Calculated properties

When the cobalt nickel platinum nitride Co2NiPtN [#123] is calculated with r²SCAN, the Co 3d partial density of states at the Fermi level per eV per Co atom is 1.26, the Ni 3d partial density of states at the Fermi level per eV per Ni atom is 0.85, the Pt 5d partial density of states at the Fermi level per eV per Pt atom is 0.49 and the N 2p partial density of states at the Fermi level per eV per N atom is 0.15.